{"formula": "the aqueous cleavage of the Si-Si bond of Si(SiH3)F2-SiH3 (a cluster model of silicon) by HF2⁻", "case": "1 further explicit water, etchant at 1 mol/L, associative path", "xc": "ωB97M-V/SMD//B3LYP-D4", "remark": "this method missed its lab check; the change with temperature is unreliable; with so few waters the barrier may be far off", "largest free energy barrier at 80 °C measured from the reactants or any preceding minimum [kJ/mol]": 58.8, "per-bond log10 TST rate (rate in s⁻¹) for 1 M etchant at T = 80 °C": 4.2}
{"formula": "amorphous indium-zinc oxide (2:1 In:Zn)", "case": "O atom (bonded to 3 In and 2 Zn; to 2 In and 2 Zn without the defect; 3.27 Å from the defect) at an O vacancy (charge +2; the missing O was bonded to 2 In and 1 Zn; nearest metals In at 2.1 Å, Zn at 2.4 Å, In at 3.0 Å, Zn at 3.0 Å and In at 3.2 Å)", "xc": "r2SCAN", "remark": "such values missed their lab check; a learned potential made the glass; includes a lasting rearrangement of the glass", "¹⁷O C_Q [MHz]": 1.58, "electric field gradient asymmetry parameter": 0.58}
{"formula": "rutile GeO2", "case": "nearest-neighbor Al_Ge–N_O pair, energetically preferred configuration in each charge state", "xc": "DD-r²SCAN", "remark": "depends on the cell's size; not checked against measurements", "charge-state +4 relaxation volume, Fermi level pinned to the valence band edge [Å3]": 14.8, "trace of the relaxation volume tensor for q = +4, EF at the CBM [Å3]": 48.3, "gradient of formation energy against tensile biaxial strain, (001) plane, charge +4, p-type limit (EF at VBM) [meV/%]": -402, "strain sensitivity of the defect formation energy under [100] uniaxial tensile stress, signed minimum over orientations (q = +4, Fermi level at VBM) [meV/%]": -173, "max. dE_f/dε over orientations (uniaxial stress ∥ [100], tensile ε > 0, q = +4, EF = E_VBM) [meV/%]": -37}
{"formula": "CH2N* dissociation to CH2* + N* on the (110) face of Al-terminated D0₂₃ (ZrAl3-type) ZrAl3", "xc": "RPBE//rev-vdW-DF2", "activation energy from the adsorbed reactant [eV]": 1.37}
{"formula": "perovskite BaTiO3 with 1 Nd for Ba and 1 Al for Ti in 8 formula units", "case": "one quasi-random cell, stress-free, space group R3m, pseudocubic axes a ≤ b ≤ c, single domain at 0 K and fixed strain", "xc": "LDA", "remark": "the same calculation in r2SCAN+rVV10 missed its lab check; the cell is polar, so this may be a frozen ferroelectric's response", "lowest principal value of the static dielectric constant κ": 88.0, "median eigenvalue of the static permittivity tensor εs": 183, "highest principal value of the static permittivity tensor": 183}
{"formula": "amorphous indium-gallium oxide (1:2 In:Ga)", "case": "O atom (bonded to 3 In and 1 Ga at 1.99 to 2.20 Å), defect-free, melt-quenched sample 4", "xc": "r²SCAN with semicore states", "remark": "such values missed their lab check; a learned potential made the glass", "¹⁷O C_Q [MHz]": -1.39}
{"formula": "substitutional Ga on the Al site near the interface of Al2O3 on Al0.25Ga0.75N(0001)", "case": "4.8 Å into the amorphous Al2O3 from interface 1, the Ga face, (0001), of Al0.25Ga0.75N against Al2O3, at a site bonded to 4 O, Fermi level at the VBM of Al0.25Ga0.75N, against α-Ga and fcc Al", "xc": "r2SCAN", "remark": "one site in one model; not checked against measurements", "ΔEf, charge state 0 [eV]": 2.82, "ΔEf, charge state -1 [eV]": 6.34, "ΔEf, charge state -2 [eV]": 9.24}
{"formula": "α-cristobalite SiO2(101) slab terminated by 2.4 Me3SiO and 2.4 OH groups per nm² of surface", "case": "F atom (in a molecule with no bond to the surface; bonded to Cl) of intact adsorbed ClF3, θ = 0.61 nm⁻²", "xc": "r²SCAN ΔSCF on r²SCAN+rVV10 geometries", "remark": "its lab check passed, but had no case like this; one of several forms of this termination; at best metastable, as a reacted form is lower; less sure, as electrons probably drifted into a level that the hole pulls down; a charge-transfer final state, so the main line may lie higher", "binding energy Eb of the fluorine 1s level with respect to the vacuum level of the surface without adsorbates (calibrated to one measured line) [eV]": 692.03}
{"formula": "O_i near the a-Al2O3/a-In3GaZn2O8 interface", "case": "2.5 Å into the amorphous In3GaZn2O8 from interface 2, bonded to 1 Ga + 2 In + 1 Zn at charge +1, bonded to 3 In + 1 Zn at charge -2", "xc": "r2SCAN", "remark": "one site in one model; not converged with the cell's size; the same calculation in HSE06 missed its lab check", "U_eff = E(q+1) + E(q−1) − 2E(q) at q = -1 [eV]": -0.84}
{"formula": "an O vacancy with added S near the interface of amorphous HfO2 on amorphous In2O3", "case": "0.6 Å into the amorphous In2O3 from interface 1", "xc": "HISS", "remark": "one site in one model; a metastable level in HSE06; the glass itself may hold the carrier; the passivant doesn't stay bonded at the defect; includes a wider rearrangement of the stack; the same calculation in HSE06 missed its lab check", "defect level (+6/+4) above EV of a-In2O3 [eV]": 2.85}
{"formula": "CH3CH2I adsorbed on Mo(110) precovered with 1.7 C6H6 per nm²", "case": "1.75 nm² cell", "xc": "rev-vdW-DF2", "shortest I–Mo bond length between adsorbate and surface [Å]": 2.80, "maximum C–H bond distance in the adsorbate [Å]": 1.11, "r(C–C) within the adsorbate [Å]": 1.50, "d(C–I) in the adsorbate [Å]": 2.37}
{"formula": "hydrogenated amorphous silicon, with 10% H (modelled as H12Si108)", "case": "reaction Si-H + HCl → Si-Cl + H2 of one molecule with one Si-H bond, at one 1.5 Å bond picked as typical, with the attacked Si bonded to H at 1.50, Si at 2.33, Si at 2.35 and Si at 2.48 Å, and the leaving H to 1 Si", "xc": "r²SCAN+rVV10", "remark": "barely checked against measurements; a learned potential made the glass; probably about 0.2 eV too low, to judge by coupled cluster on molecules", "transition-state energy above the molecule's lowest state beside the bond [eV]": 0.28}
{"formula": "rearrangement of Hf(NH)F4* into Hf(HF)NF3* on the Hf/N termination of HfN(100)", "xc": "rev-vdW-DF2", "remark": "this method missed its lab check; no saddle, and the path may rise further", "Ea along the proposed path (from the adsorbed reactant) [eV]": 3.46}
{"formula": "a free-standing (101) film of 5 cation layers cut from tetragonal (P42/nmc) Hf0.5Zr0.5O2", "case": "indexed on a 3.6 × 3.6 × 5.2 Å cell, Hf and Zr in alternate planes, with 4 H2O taken up on each face per 45 Å² cell", "xc": "r²SCAN+rVV10", "remark": "not checked against measurements; the bare film is only metastable; it may have no barrier to the lower form; sensitive to the arrangement of H; only metastable", "Δ(E_vac − E_VBM) relative to the bare film (bulk VBM, mean of the two faces) [eV]": -1.86}
{"formula": "amorphous mixed oxide of indium, gallium and zinc in the atomic proportions 2:2:1", "case": "O atom (bonded to 3 In; 3.22 Å from the defect) at interstitial H (charge +1; as a hydroxyl; nearest metals In at 2.7 Å, Zn at 2.9 Å, In at 3.0 Å, Zn at 3.0 Å and In at 3.0 Å)", "xc": "r2SCAN", "remark": "not checked against measurements; a learned potential made the glass; includes a lasting rearrangement of the glass; without the cell's charged background, about 0.2 eV higher per unit of positive charge; with the core hole its sign may differ", "initial-state O 1s core-level binding energy shift relative to the O average in the defect-free film [eV]": -0.59, "ΔEB(O 1s, initial state) with respect to the same site in the defect-free cell [eV]": -0.14}
{"formula": "the aqueous cleavage of the Si-O bond of Si(OH)F2-OSiH3 (a cluster model of SiO2) by water", "case": "2 further explicit waters, in pure water, associative path", "xc": "ωB97M-V/SMD//B3LYP-D4", "remark": "this method missed its lab check", "ΔG(separated reactants → product complex) at 25 °C [kJ/mol]": 18.9}
{"formula": "In2O3 in the amorphous phase", "case": "O atom (bonded to 4 In; 3.04 Å from the defect) at an O vacancy holding one H (charge +1; as H on metal; the missing O was bonded to 4 In; nearest metals In at 1.9 Å, In at 2.2 Å, In at 2.2 Å, In at 2.7 Å and In at 3.4 Å)", "xc": "r2SCAN", "remark": "not checked against measurements; a learned potential made the glass; without the cell's charged background, about 0.2 eV higher per unit of positive charge; with the core hole its sign may differ", "initial-state O 1s core-level binding energy shift relative to the O average in the defect-free film [eV]": 0.08, "ΔEB(O 1s, initial state) with respect to the same site in the defect-free cell [eV]": 0.08}
{"formula": "amorphous mixed oxide of indium, gallium and zinc in the atomic proportions 2:1:2", "case": "nearest metal to an H on metal at an O vacancy holding one H (charge -1; with two electrons trapped on metals)", "xc": "LAK ΔSCF on r²SCAN geometries", "remark": "not checked against measurements; a learned potential made the glass; most sites may ionize in a larger cell; some sites include a lasting rearrangement of the glass; most sites are probably less stable than at charge +1", "Ga 2p XPS BE shift variability between sites where the probed atom is Ga (1 SD, n = 7) [eV]": 0.22}
{"formula": "amorphous In-Ga oxide (In:Ga = 1:1)", "case": "Ga atom (bonded to 4 O; 3.38 Å from the defect) at an O vacancy holding two H (charge 0; as two H on metals; the missing O was bonded to 3 Ga; nearest metals Ga at 1.6 Å, Ga at 2.1 Å, Ga at 2.4 Å, In at 3.3 Å and Ga at 3.4 Å)", "xc": "r2SCAN", "remark": "such values missed their lab check; a learned potential made the glass; includes a lasting rearrangement of the glass", "⁷¹Ga quadrupole coupling constant (C_Q) [MHz]": 13.1, "electric field gradient asymmetry parameter": 0.86}
{"formula": "Ge at the Σ5 (310)[001] symmetric tilt grain boundary in fcc Rh", "case": "one solute atom per 0.91 nm²", "xc": "PBEsol", "remark": "only its sign in r2SCAN was checked against measurements", "Rice-Wang strengthening energy per solute atom (positive = strengthening, negative = embrittling), solute in its most stable site on either fracture surface [eV]": -1.00}
{"formula": "amorphous gallium-zinc oxide (2:1 Ga:Zn)", "case": "O atom (bonded to 2 Ga and 2 Zn; 2.67 Å from the defect) at interstitial H (charge -1; as H on metal; nearest metals Ga at 1.6 Å, Zn at 1.9 Å, Ga at 3.0 Å, Ga at 3.3 Å and Ga at 3.6 Å)", "xc": "r2SCAN", "remark": "not checked against measurements; a learned potential made the glass; usually not the lowest form at this charge; includes a lasting rearrangement of the glass; without the cell's charged background, about 0.2 eV higher per unit of positive charge; with the core hole its sign may differ", "initial-state O 1s core-level binding energy shift relative to the O average in the defect-free film [eV]": -0.57, "ΔEB(O 1s, initial state) with respect to the same site in the defect-free cell [eV]": -0.14}
{"formula": "Si0.5Ge0.5(100) fully covered by OH–Si–Ge–H dimers, with the adsorbates on alternating sides of the row", "case": "etch step (*Ge)2(*GeH)Si(OH) + HBr(g) → (*Ge)(*GeH)SiBr(OH) + *GeH (HBr breaking the Si-Ge back bond), fourfold-coordinated Si, initially 1.66 Å from O and 2.39/2.39/2.46 Å from its Ge neighbors, 2.39 Å bond dissociates, 1.22 nm² simulation cell", "xc": "r²SCAN+rVV10", "remark": "its k-points omit Γ, so the gap may be too wide; one random arrangement of the alloy", "computed HOMO–LUMO gap of the thin slab before the step, including surface states [eV]": 1.49, "computed electronic gap of the thin slab model with surface-bound products, counting surface states [eV]": 1.62}
{"formula": "bare GaN(10-10)", "case": "ordered monolayer of the amine C18H39N (R-NH2 → RNH2*, R = octadecyl), 3.04 molecules per nm², 1 per cell", "xc": "rev-vdW-DF2", "remark": "this kind of calculation missed its lab check; such tilts were far too large; protons moved, so the layer isn't quite the equation's product", "tail tilt angle θ from the surface normal [deg]": 58}
{"formula": "alpha-Al2O3", "case": "nearest-neighbor Si_Al–Si_Al pair, charge -1, spin 1/2, about C3 symmetry, nucleus: O with 1 Si at 1.79 Å and 3 Al at 1.85 to 2.03 Å, 1.79 Å from the atom with the most spin, mean of 3 alike", "xc": "HSE06", "remark": "this charge is never the stable one", "¹⁷O Fermi contact term [MHz]": -68.9, "anisotropic ¹⁷O hyperfine coupling constant b (A∥ = a + 2b) [MHz]": -11.3, "nuclear quadrupole coupling constant of ¹⁷O [MHz]": 1.91, "asymmetry parameter η": 0.44, "spin density integrated over the atom's Voronoi cell [electrons]": 0.070, "site-projected net spin of s character (PAW sphere) [electrons]": 0.008}